1. Pb2CdS3 (No. 71): PET-MAD-S 1.6 (machine-learned potential) atomic volume 24.5 Å³/atom
2. Cu2FeBr4 (No. 121): HSE03 atomic volume 27.3 Å³/atom
3. Ag2CdSiSSe3 (Cm), -1% biaxial strain in the (001) plane: HSE12 atomic volume 24.7 Å³/atom
4. CsInF2Cl2 (No. 123): DFT-r2SCAN atomic volume 25.5 Å³/atom
5. ZrHf2Ru (P4mm): DFT-PBEsol atomic volume 19.1 Å³/atom
6. TiPdPtGa (No. 216): MACE-MPA-0 (machine-learned potential) atomic volume 15.4 Å³/atom
7. MgZrF6 (No. 148): TM (remark: doubtful: it relaxed to a cell whose proportions differ from the given one's by over 8%) atomic volume 13.2 Å³/atom
8. TiVAlN (No. 187): DFT-HSE06 atomic volume 12.1 Å³/atom
9. FrFeF6 (No. 148): DFT (LDA) atomic volume 15.0 Å³/atom
10. MnPdNi2 (No. 12): SevenNet-0 (machine-learned potential) atomic volume 12.6 Å³/atom
11. GeSb2Se2Te2 (No. 166), +2% equibiaxial strain in (10-10): DFT (LDA) atomic volume 26.7 Å³/atom
12. IrSb (P63/mmc): DFT-r2SCAN atomic volume 19.6 Å³/atom